CdSO4 (space group No. 63) | r2SCAN+rVV10 | net magnetic moment μ: 0.00 μB per atom
TiNi6Al (space group No. 123) | r2SCAN meta-GGA (remark: the magnetic order is undecided) | net magnetic moment μ: 0.07 μB per atom
U2Au2Bi (space group No. 139) | DFT (PBE) | net magnetic moment μ: 0.45 μB per atom
S2Br2 (space group No. 82) | r2SCAN+D4 | net magnetic moment μ: 0.00 μB per atom
NaMoSe2 (space group No. 2) | HSEsol | net magnetic moment μ: 0.00 μB per atom
LuTaO4 (space group P4/nbm) | r2SCAN meta-GGA | net magnetic moment μ: 0.00 μB per atom
Hf2SiO6 (space group No. 121) | PBE0 | net magnetic moment μ: 0.00 μB per atom
Hf2Mn3Fe (space group No. 194) | r2SCAN meta-GGA | net magnetic moment μ: 0.69 μB per atom
HfTiCN (space group R3m) | r2SCAN meta-GGA | net magnetic moment μ: 0.00 μB per atom
K2SO4 (space group No. 186) | r2SCAN meta-GGA | net magnetic moment μ: 0.00 μB per atom
Na3LaBr6 (space group R-3) | r2SCAN+rVV10 | net magnetic moment μ: 0.00 μB per atom
K2CrO3 (space group No. 36) | r2SCAN+U (remark: the magnetic order is undecided) | net magnetic moment μ: 0.33 μB per atom